[rev-vdW-DF2] a-InGaZnO₄ surface at a coverage of 6.9 OH/nm², band of the skeletal bend at C bonded to three C and N (mixed with the rock of CH3 bonded to C; the highest in wavenumber of 3 such; one mode per cell) at the reacting site before the step O-SiH2(NHtBu)* + H2O → O-SiH2(OH)* + tBuNH2 (earlier: SiH2(NHtBu)2 binds at O-H and loses NHtBu as tBuNH2), cell area 1.2 nm² (remark: such values missed their lab check in r2SCAN+rVV10; one small patch, and a learned potential made the glass): harmonic frequency ω = 446 cm⁻¹
[RPBE//rev-vdW-DF2] atomic I adsorbed on Ni/Si-terminated NiSi(111) precovered with 1.9 Me-amd per nm², 1.54 nm² cell, Me-amd: N,N'-dimethylacetamidinate (remark: the same calculation in rev-vdW-DF2 missed its lab check on clean surfaces; the layer rearranges into a higher form than its reference, and a lower one may exist; the search may have missed a lower arrangement of the layer): Ead (negative = bound) = -2.16 eV
[RPBE on rescaled r2SCAN geometries] Al₃Zr (I4/mmm, #139), freestanding [100]-oriented nanowire, 0.94 nm in diameter,, D023, Al₁₂Zr₄ per 16-atom repeat (remark: this method missed its lab check on elements' work functions): work function Φ = 3.67 eV
[r2SCAN meta-GGA] amorphous InGaO_x (In/Ga = 3/1), Ga atom (neighbours O at 1.89, 1.89, 1.91 and 1.99 Å; H at 1.86 Å; nearest metal In at 3.10 Å; 1.86 Å from the defect) at an O vacancy holding two H (charge +2; as one H on metal and a hydroxyl; the missing O was bonded to 3 In and 1 Ga; nearest metals Ga at 2.0 Å, In at 2.1 Å, In at 2.2 Å, In at 2.4 Å and In at 3.6 Å) (remark: such values missed their lab check; a learned potential made the glass): nuclear quadrupole coupling constant C_Q of ⁷¹Ga = 18.6 MHz, EFG asymmetry parameter η = 0.41
[LDA on r2SCAN+rVV10 geometries] shorted Pt(110)/t-ZrO₂(100) (P42/nmc)/Pt(110) capacitor, 8-cation-layer film on the polar-phase lattice, indexed pseudocubically, 4-fold axis in the plane parallel to the polar phase's long axis, fcc Pt coherently strained to the film, sharp interfaces, monodomain (remark: not checked against measurements; the electrode is strained by up to 5.3%; an electrode reconstructed): out-of-plane electric field strength in the film = 0.2 MV/cm
[HSE06 hybrid DFT] ordered Hf₀.₅Zr₀.₅O₂ (Pc, #7), yttrium–vacancy defect pair (YZr–VO), O position, neighbour shell 1 Hf + 2 Zr averaging 2.11 Å, spin moment 1 μB at q = -2, 0 μB at q = -3 (remark: one charge is never the lowest (negative U); the pair isn't bound at some charges): offset ΔQ of the potential energy curve minima for charge states -2 and -3 = 3.86 amu^½ Å, peak atomic displacement for the -2/-3 charge-state pair = 0.33 Å
[rev-vdW-DF2] bare AlN(10-10), ordered monolayer of the carboxylic acid C12H22O2 (R-COOH → RCOO* + H*, R = undec-10-enyl, H* on a surface anion), 4.32 molecules per nm², 2 per cell (remark: this kind of calculation missed its lab check; such changes were mostly too negative): coating-induced vacuum level shift without band bending = -0.72 eV
[HSE06 ΔSCF on r2SCAN geometries] a-In–Ga–Zn–O with cation ratio In:Ga:Zn = 1:1:2, In atom (neighbours O at 2.04, 2.05, 2.07 and 2.14 Å; nearest metal Zn at 3.03 Å; 2.16 Å from the defect) at an O vacancy (charge +2; the missing O was bonded to 1 In, 1 Ga and 1 Zn; nearest metals In at 2.2 Å, Ga at 2.3 Å, Zn at 2.4 Å, Zn at 3.2 Å and Zn at 3.3 Å) (remark: not checked against measurements; a learned potential made the glass; without the cell's charged background, about 0.2 eV higher per unit of positive charge): In 3d core-level binding energy shift relative to the In average in the defect-free film = 0.94 eV